r2SCAN + T-matrix and Boltzmann transport predicts that interstitial Pt in β-Si3N4 (P63/m) (neutral, 1e20 defects/cm³) (remark: this method missed its lab check; the change in the bonds probably reaches beyond the atoms calculated; this method makes the pure crystal's conductivity far too high) has an average phonon-defect scattering rate at 2 THz of 92 ns⁻¹, an average phonon-defect scattering rate at 3 THz of 14 ns⁻¹, an average phonon-defect scattering rate at 4 THz of 13 ns⁻¹, an average phonon-defect scattering rate at 6 THz of 39 ns⁻¹, an average phonon-defect scattering rate at 8 THz of 99 ns⁻¹ and an average phonon-defect scattering rate at 12 THz of 77 ns⁻¹.
PBEsol (partly with r2SCAN force constants) + T-matrix and Boltzmann transport predicts that a N-on-O substitution in ZnO (q = +1, S = 2/2, without phonon–carrier scattering, n_def = 1×10²⁰ cm⁻³) (remark: the same calculation in r2SCAN missed its lab check on dopants that give free carriers; the defect's scattering is probably a little low; leaves out scattering by the defect's spin or reorientation; from a small supercell, whose images affect the defect strongly; the longest shear waves are probably too slow; sensitive to a small gap between the defect's levels) has an average phonon-defect scattering rate at 0.5 THz of 0.11 ns⁻¹ and an average phonon-defect scattering rate at 1 THz of 1.4 ns⁻¹.
HSE06 (partly with r2SCAN force constants) + T-matrix and Boltzmann transport gives a substitutional Ca atom in diamond (C) (q = +2, S = 2/2, without phonon–carrier scattering, n_def = 1×10²⁰ cm⁻³) (remark: the same calculation in r2SCAN missed its lab check on dopants that give free carriers; leaves out scattering by the defect's spin or reorientation; rough, as its spin state depends on the k-points) an average phonon-defect scattering rate at 4 THz of 170 ns⁻¹, an average phonon-defect scattering rate at 6 THz of 180 ns⁻¹, an average phonon-defect scattering rate at 8 THz of 32 ns⁻¹, an average phonon-defect scattering rate at 12 THz of 70 ns⁻¹, an average phonon-defect scattering rate at 16 THz of 170 ns⁻¹ and an average phonon-defect scattering rate at 24 THz of 150 ns⁻¹.
PBEsol (partly with r2SCAN force constants) + T-matrix and Boltzmann transport gives the Cu interstitial in Si (uncharged, spin moment 1 μ_B per defect, 1e20 defects per cm³) (remark: the same calculation in r2SCAN missed its lab check; leaves out scattering by the defect's spin or reorientation; sensitive to a small gap between the defect's levels) an average phonon-defect scattering rate at 1 THz of 0.49 ns⁻¹, an average phonon-defect scattering rate at 1.5 THz of 14 ns⁻¹, an average phonon-defect scattering rate at 2 THz of 370 ns⁻¹, an average phonon-defect scattering rate at 3 THz of 34 ns⁻¹, an average phonon-defect scattering rate at 4 THz of 52 ns⁻¹ and an average phonon-defect scattering rate at 6 THz of 67 ns⁻¹.
HSE06 (partly with r2SCAN force constants) + T-matrix and Boltzmann transport gives Sr on Ga's site in beta-Ga2O3 (C2/m) (octahedral Ga site, charge -1, no free-carrier scattering, 1e20 defects/cm³) (remark: the same calculation in r2SCAN missed its lab check on dopants that give free carriers; the defect's scattering is probably a little low) an average phonon-defect scattering rate at 1.5 THz of 4.8 ns⁻¹, an average phonon-defect scattering rate at 2 THz of 61 ns⁻¹, an average phonon-defect scattering rate at 3 THz of 72 ns⁻¹, an average phonon-defect scattering rate at 4 THz of 93 ns⁻¹ and an average phonon-defect scattering rate at 6 THz of 74 ns⁻¹.
HSE06 (partly with r2SCAN force constants) + T-matrix and Boltzmann transport gives Ca on C's site in 3C-SiC (F-43m) (charge +2, Ca relaxed off the site, no free-carrier scattering, 1e20 defects/cm³) (remark: the same calculation in r2SCAN missed its lab check on dopants that give free carriers; the defect's scattering is probably a little low; from a small supercell, whose images affect the defect strongly) an average phonon-defect scattering rate at 2 THz of 0.86 ns⁻¹, an average phonon-defect scattering rate at 3 THz of 15 ns⁻¹, an average phonon-defect scattering rate at 4 THz of 350 ns⁻¹, an average phonon-defect scattering rate at 6 THz of 120 ns⁻¹, an average phonon-defect scattering rate at 8 THz of 180 ns⁻¹ and an average phonon-defect scattering rate at 12 THz of 170 ns⁻¹.
r2SCAN + T-matrix and Boltzmann transport gives an As-on-Te substitution in ZnTe (charge -1, defect conc. 1E20 cm-3, w/o free-carrier scattering) (remark: this method missed its lab check on dopants that give free carriers; the defect's scattering is probably a little low) an average phonon-defect scattering rate at 0.5 THz of 0.024 ns⁻¹, an average phonon-defect scattering rate at 1 THz of 0.56 ns⁻¹, an average phonon-defect scattering rate at 1.5 THz of 6.6 ns⁻¹ and an average phonon-defect scattering rate at 2 THz of 23 ns⁻¹.
HSE06 (partly with r2SCAN force constants) + T-matrix and Boltzmann transport predicts that the Ni interstitial in bixbyite In₂O₃ (q = +2, S = 2/2, without phonon–carrier scattering, n_def = 1×10²⁰ cm⁻³) (remark: the same calculation in r2SCAN missed its lab check on dopants that give free carriers; the defect's scattering is probably a little low; leaves out scattering by the defect's spin or reorientation) has an average phonon-defect scattering rate at 0.5 THz of 0.033 ns⁻¹, an average phonon-defect scattering rate at 1 THz of 0.60 ns⁻¹, an average phonon-defect scattering rate at 1.5 THz of 3.9 ns⁻¹, an average phonon-defect scattering rate at 2 THz of 18 ns⁻¹, an average phonon-defect scattering rate at 3 THz of 110 ns⁻¹ and an average phonon-defect scattering rate at 4 THz of 110 ns⁻¹.
HSE06 (partly with r2SCAN force constants) + T-matrix and Boltzmann transport predicts that Fe on Zn's site in ZnInGaO4 (R3m) (ordered model, charge +1, 5 unpaired electrons, no free-carrier scattering, 1e20 defects/cm³) (remark: the same calculation in r2SCAN missed its lab check on dopants that give free carriers; the defect's scattering is probably a little low; leaves out scattering by the defect's spin or reorientation; the real, disordered material conducts heat much less well) has an average phonon-defect scattering rate at 0.5 THz of 0.0023 ns⁻¹, an average phonon-defect scattering rate at 1.5 THz of 0.40 ns⁻¹ and an average phonon-defect scattering rate at 2 THz of 1.5 ns⁻¹.
r2SCAN + T-matrix and Boltzmann transport gives a Cl-on-N substitution in zinc-blende BN (defect conc. 1E20/cm³, charge 0) (remark: this method missed its lab check) an average phonon-defect scattering rate at 3 THz of 0.26 ns⁻¹, an average phonon-defect scattering rate at 4 THz of 0.88 ns⁻¹, an average phonon-defect scattering rate at 6 THz of 5.6 ns⁻¹, an average phonon-defect scattering rate at 8 THz of 27 ns⁻¹, an average phonon-defect scattering rate at 12 THz of 330 ns⁻¹ and an average phonon-defect scattering rate at 16 THz of 200 ns⁻¹.
PBEsol (partly with r2SCAN force constants) + T-matrix and Boltzmann transport gives a Cu-on-B substitution in c-BP (charge -2, defect conc. 1E20 cm-3, w/o free-carrier scattering) (remark: the same calculation in r2SCAN missed its lab check on dopants that give free carriers; from a small supercell, whose images affect the defect strongly) an average phonon-defect scattering rate at 1.5 THz of 0.20 ns⁻¹, an average phonon-defect scattering rate at 2 THz of 0.77 ns⁻¹, an average phonon-defect scattering rate at 3 THz of 8.9 ns⁻¹, an average phonon-defect scattering rate at 4 THz of 280 ns⁻¹, an average phonon-defect scattering rate at 6 THz of 79 ns⁻¹ and an average phonon-defect scattering rate at 8 THz of 110 ns⁻¹.
HSE06 (partly with r2SCAN force constants) + T-matrix and Boltzmann transport gives a Mn-on-Sn substitution in cassiterite (SnO₂) (charge state 0, 3 unpaired spins, defect concentration 1e20 cm⁻³) (remark: the same calculation in r2SCAN missed its lab check; leaves out scattering by the defect's spin or reorientation) an average phonon-defect scattering rate at 1.5 THz of 0.37 ns⁻¹, an average phonon-defect scattering rate at 2 THz of 1.3 ns⁻¹, an average phonon-defect scattering rate at 3 THz of 12 ns⁻¹, an average phonon-defect scattering rate at 4 THz of 36 ns⁻¹, an average phonon-defect scattering rate at 6 THz of 65 ns⁻¹ and an average phonon-defect scattering rate at 8 THz of 70 ns⁻¹.
HSE06 (partly with r2SCAN force constants) + T-matrix and Boltzmann transport gives a Cr-on-Al substitution in AlAs (q = -1, S = 4/2, without phonon–carrier scattering, n_def = 1×10²⁰ cm⁻³) (remark: the same calculation in r2SCAN missed its lab check on dopants that give free carriers; the defect's scattering is probably a little low; leaves out scattering by the defect's spin or reorientation; from a small supercell, whose images affect the defect strongly; the force constants are rough) an average phonon-defect scattering rate at 0.5 THz of 0.46 ns⁻¹, an average phonon-defect scattering rate at 1 THz of 24 ns⁻¹, an average phonon-defect scattering rate at 1.5 THz of 160 ns⁻¹, an average phonon-defect scattering rate at 2 THz of 120 ns⁻¹, an average phonon-defect scattering rate at 3 THz of 80 ns⁻¹ and an average phonon-defect scattering rate at 4 THz of 66 ns⁻¹.
HSE06 (partly with r2SCAN force constants) + T-matrix and Boltzmann transport gives the Mg interstitial in rutile GeO₂ (charge +2, defect conc. 1E20 cm-3, w/o free-carrier scattering) (remark: the same calculation in r2SCAN missed its lab check on dopants that give free carriers; the defect's scattering is probably a little low) an average phonon-defect scattering rate at 1.5 THz of 3.8 ns⁻¹, an average phonon-defect scattering rate at 2 THz of 14 ns⁻¹, an average phonon-defect scattering rate at 3 THz of 94 ns⁻¹, an average phonon-defect scattering rate at 4 THz of 240 ns⁻¹, an average phonon-defect scattering rate at 6 THz of 150 ns⁻¹ and an average phonon-defect scattering rate at 8 THz of 130 ns⁻¹.
HSE06 (partly with r2SCAN force constants) + T-matrix and Boltzmann transport predicts that a Sr-on-In substitution in InP (charge -1, defect conc. 1E20 cm-3, w/o free-carrier scattering) (remark: the same calculation in r2SCAN missed its lab check on dopants that give free carriers; the defect's scattering is probably a little low) has an average phonon-defect scattering rate at 0.5 THz of 0.23 ns⁻¹, an average phonon-defect scattering rate at 1 THz of 9.5 ns⁻¹, an average phonon-defect scattering rate at 1.5 THz of 110 ns⁻¹, an average phonon-defect scattering rate at 2 THz of 67 ns⁻¹ and an average phonon-defect scattering rate at 3 THz of 38 ns⁻¹.